Simulation summary

1. InGaZnO$_4$ (amorphous, quench rate = 3 K/ps), H atom (neighbours Zn at 1.81 Å (which has 4 O), Zn at 1.94 Å (4 O); nearest O at 2.32 and 2.58 Å) with the most spin in its sphere at interstitial H (charge 0; as H on metal; nearest metals Zn at 1.8 Å, Zn at 1.9 Å, Ga at 2.5 Å, Zn at 2.8 Å and Ga at 3.2 Å): DFT-r2SCAN (remark: a learned potential made the glass; the structure isn't a minimum in HSE06; this form is never the stable one in HSE06) ¹H isotropic hyperfine parameter a 779 MHz, principal value of A(¹H) with the smallest magnitude 778 MHz, second-strongest principal hyperfine coupling to the hydrogen-1 nucleus 779 MHz, principal hyperfine parameter A$_{ii}$ of ¹H (largest in magnitude) 781 MHz